| Formula | Symmetry | Theory | Result |
|---|---|---|---|
| Mg8RhIr2 | Immm | r2SCAN meta-GGA | Fermi-level density of states g(E_F) in the presence of SOC 0.39 per eV per atom; cohesive energy with SOC 3.20 eV atom⁻¹ |
| MnPt9Sb2 | P4/mmm | r2SCAN meta-GGA | Fermi-level density of states g(E_F) in the presence of SOC 0.39 per eV per atom |
| Zr6Co2Sn | Immm | r2SCAN meta-GGA | Fermi-level density of states g(E_F) in the presence of SOC 1.00 per eV per atom |
| TaV3Ru4 | R-3m | r2SCAN meta-GGA | Fermi-level density of states g(E_F) in the presence of SOC 0.79 per eV per atom; cohesive energy with SOC 6.05 eV atom⁻¹ |
| Y4TeS2 | R-3m | r2SCAN+rVV10 | Fermi-level density of states g(E_F) in the presence of SOC 0.33 per eV per atom |
| AuTi5N4 | R-3m | r2SCAN meta-GGA | Fermi-level density of states g(E_F) in the presence of SOC 0.62 per eV per atom |
| Ta3SiN4 | Pm-3m | r2SCAN meta-GGA | Fermi-level density of states g(E_F) in the presence of SOC 0.36 per eV per atom; cohesive energy with SOC 6.32 eV atom⁻¹ |
| Cs3TlCr2Br9 | P-3m1 | r2SCAN+U+rVV10 | Fermi-level density of states g(E_F) in the presence of SOC 0.07 per eV per atom |
| TaCrGe | P-62m | r2SCAN meta-GGA | Fermi-level density of states g(E_F) in the presence of SOC 0.61 per eV per atom |
| SrMgAu5 | I-4m2 | r2SCAN meta-GGA | Fermi-level density of states g(E_F) in the presence of SOC 0.33 per eV per atom |
| Fe4CoIr5 | Pmmm | r2SCAN meta-GGA | Fermi-level density of states g(E_F) in the presence of SOC 0.48 per eV per atom; cohesive energy with SOC 5.64 eV atom⁻¹ |
| Ba3PtSn3 | C2/m | r2SCAN meta-GGA | Fermi-level density of states g(E_F) in the presence of SOC 0.51 per eV per atom |
| Zr4CoSn | P4/mcc | r2SCAN meta-GGA | Fermi-level density of states g(E_F) in the presence of SOC 0.88 per eV per atom |
| TiPt2Au | P4/mmm | r2SCAN meta-GGA | Fermi-level density of states g(E_F) in the presence of SOC 0.40 per eV per atom |
| LaIrAs2 | Cmcm | r2SCAN meta-GGA | Fermi-level density of states g(E_F) in the presence of SOC 0.31 per eV per atom |
| Ta3NbRu2 | Cmmm | r2SCAN meta-GGA | Fermi-level density of states g(E_F) in the presence of SOC 0.36 per eV per atom; cohesive energy with SOC 7.22 eV atom⁻¹ |